When F on the O site in ferroelectric orthorhombic zirconium(IV) oxide (substitutional site 4a, first coordination shell 3 × Zr and 1 × O, average site-to-neighbour distance 2.23 Å) is calculated with DD-RSH-CAM, the shortest F–Zr bond length, q = +1 is 2.15 angstrom, the Δr(F) from the lattice site, q = +1 is 0.05 angstrom, the shortest F–Zr bond length, q = 0 is 2.20 angstrom and the Δr(F) from the lattice site, q = 0 is 0.04 angstrom.